## CuAg (P6/mmm)
r2SCAN+D3(BJ)-ATM results
DOS near E_F (about ±0.2 eV): 0.298 states/eV per atom

## PbGe2Si2 (Imm2), on the lattice of SnGe2Si2
r2SCAN+SOC results
DOS near E_F (about ±0.2 eV): 0.039 states/eV per atom

## cobalt gallium germanide (Co₃Ga₂Ge) (Cmmm), [100]–[001] shear strain: +1.2%
MACE-MPA-0 (machine-learned potential) results
lowest zone-center optical phonon frequency (negative if imaginary): 104.2 1/cm

## potassium lutetium indium oxide (K₂LuInO₄) (P2/m)
SevenNet-0 (machine-learned potential) results
incompressibility: 86 GPa

## ZrHfS3Te (P3m1), +1% biaxial strain in the (0001) plane, other dimensions held
OFR2 results
DOS near E_F (about ±0.2 eV): 0.223 states/eV per atom

## NbTe₂IBr (P-1)
rVV10 results
lowest zone-center optical phonon frequency (negative if imaginary): 51.02 1/cm

## ordered CsCo₂Se₁.₅S₀.₅ (Amm2)
GAM results
remark: doubtful
volume per atom: 24.3 Å3/atom

## magnesium aluminum germanide (MgAl₂Ge₂) (P-3m1)
DFT (PBEsol) results
lowest zone-center optical phonon frequency (negative if imaginary): 92.68 1/cm